DFT results

Crystal	Symmetry	Case	Method	Remark	Result
NaAgS	F-43m	-	PBEsol+D3(BJ)	-	K0 61 GPa
InZn2AgSe4	#121	-	HSE06 hybrid DFT	-	lowest zone-center optical phonon frequency (negative if imaginary) 48.53 1/cm
V2Hf2CN3	#123	-	r²SCAN-L	doubtful	maximum atom-resolved spin moment 1.400 μ_B
Mg2B3	C2/m	-	RPA@r²SCAN	doubtful: it includes the strain energy of another functional's geometry	enthalpy of formation 0.52 eV/atom
CaC4O4	I41/amd	-	r2SCAN meta-GGA	without LO-TO splitting	highest Γ-point phonon frequency 2281 1/cm
Pt2SiGe2	#8	-	BLYP	doubtful: it includes the strain energy of another functional's geometry	enthalpy of formation -0.14 eV/atom
AgZnGaSe3	Cm	-	HSE06 hybrid DFT	-	calculated E_gap 1.07 eV
Mn2SrSb2	#164	+2% biaxial strain in the (0001) plane, other dimensions held	HISS	not the ground state; doubtful: it relaxed to a cell whose proportions differ from the given one's by over 8%	total magnetic moment per atom 2.00 Bohr magnetons per atom
hexagonal Mg3BN3	-	+1% biaxial strain in the (11-20) plane, other dimensions held	HSE06 hybrid DFT	-	average distance from each atom to its closest neighbor 1.747 Å; min. Mg–1NN distance 2.048 Å; longest Mg–X distance (X = first-shell neighbor) 2.152 Å
ordered In0.4Ga0.4Al0.2P	#119	-	GGA-PBEsol	-	lowest zone-center optical phonon frequency (negative if imaginary) 57.54 1/cm; average electronic part of the relative permittivity 10.38; average lattice thermal conductivity at 300 K 32.46 W/(m·K); in-plane (⊥ c) lattice thermal conductivity at 300 K 38.03 W/(m·K); average κL at 300 K (isotopically pure) 32.94 W/(m·K); isotropically averaged refractive index n(λ → ∞) 3.222
Ag2AuTi	#139	-	HISS	doubtful: it relaxed to a cell whose proportions differ from the given one's by over 8%	total magnetic moment per atom 0.50 Bohr magnetons per atom
Ti3ReNi2	P4/mmm	+3% uniaxial strain along [100], other dimensions held	MACE-MPA-0 (machine-learned potential)	-	total energy per atom referenced to zero strain 9.918 meV per atom; axial stress under uniaxial loading (tensile positive) 7.399 GPa
TlCo3Mn2	#65	-	r2SCAN meta-GGA	-	average volume per atom 13.5 Å³/atom
Al2InLi3Se6	#82	-	MACE-MPA-0 (machine-learned potential)	-	elastic stiffness c44 26.83 GPa; Γ-point frequency of the computational cell's topmost phonon branch 370.0 1/cm; Poisson's ratio from the Hill-averaged bulk and shear moduli 0.275; longitudinal sound speed in the polycrystalline material 3.895 km/s; transverse wave speed cT in a polycrystalline solid 2.170 km/s; Debye temperature from elastic constants 246.6 K
YK2RbI6	#148	-	PET-OMat-S (machine-learned potential)	-	elastic stiffness c44 7.91 GPa; Γ-point frequency of the computational cell's topmost phonon branch 149.2 1/cm; mixing enthalpy with respect to R-3 Rb3YI6 and R-3 K3YI6 1.303 meV per atom; Poisson's ratio from the Hill-averaged bulk and shear moduli 0.279; longitudinal sound speed in the polycrystalline material 2.229 km/s; transverse wave speed cT in a polycrystalline solid 1.234 km/s
AlB4P4Sb	I-4	-	GGA-PBEsol	-	average volume per atom 14.2 Å³/atom